We ran r2SCAN+rVV10 on Li on the As site in monoclinic diarsenic tritelluride (at the 4i position with 3 Te nearest neighbours at 2.67 Å on average) and found that its shortest Li–Te separation, defect charge 0 is 2.87 Å, its off-center displacement of Li (charge state 0) is 0.67 Å, its shortest Li–Te separation, defect charge -2 is 2.69 Å and its off-center displacement of Li (charge state -2) is 0.31 Å.